Calculated properties

hybrid DFT (HSE06) run on Li3PO2F4 (P-42_1m) finished: computed E_g^dir = 8.11 eV, D_calc = 2.14 g/cm^3, energy above the lowest-energy combination of other phases = 9 meV per atom
DFT-PBE run on PbPdSr (Pnma) finished: average volume per atom = 26.8 A^3/atom